Simulation summary

Q: What does HISS give for oxygen vacancy near the a-Al2O3/a-InGa3Zn2O8 interface (mixed Al/Ga coordination (2 Al, 1 Ga), 1.2 Å inside a-Al2O3 from interface 1) (remark: one site in one model; a metastable level in HSE06; includes a wider rearrangement of the stack; not converged with the cell's size; the same calculation in HSE06 missed its lab check)?
A: The Et − Ev (+1/0), a-InGa3Zn2O8 is 3.27 eV.